Simulation summary

When TaZnSi2 [P4/mmm] (on the lattice of TaZnAl2) is calculated with GGA-PBEsol, the near-Fermi-level density of states (DOS, window half-width ≈ 0.2 eV) is 0.636 states/eV per atom, the directionally averaged bare plasma frequency is 7.316 eV, the in-plane Drude plasma frequency is 7.053 eV, the bare c-axis plasma frequency ωp,c is 7.814 eV, the ρ × λ (directional average) is 6.857 10⁻¹⁶ Ω m² and the ρ0λ within the basal plane is 7.324 10⁻¹⁶ Ω m².
When GaAl3N2Sb2 [P3m1] is calculated with GGA-PBEsol, the near-Fermi-level density of states (DOS, window half-width ≈ 0.2 eV) is 0.289 states/eV per atom.
When In₂B₂AsBi₃ [C2] is calculated with LDA, the near-Fermi-level density of states (DOS, window half-width ≈ 0.2 eV) is 0.032 states/eV per atom.
When HfSeTe [P3m1] is calculated with r²SCAN+rVV10, the near-Fermi-level density of states (DOS, window half-width ≈ 0.2 eV) is 0.181 states/eV per atom.